Simulation summary

[r2SCAN with HSE06 band edges] CuInSiS₄ in I4̄, no. 82, Ni substituting for Cu: E(+/0) - E_VBM = 1.07 eV, E_CBM - E(+/0) = 1.65 eV, E(0/−) - E_VBM = 2.32 eV, E_CBM - E(0/−) = 0.40 eV
[r2SCAN meta-GGA] IrSn4 in Ccce, (010) surface, ending in 2 Sn over Ir: out-of-plane displacement of outer tin atoms (positive away from the slab centre) = 0.05 angstrom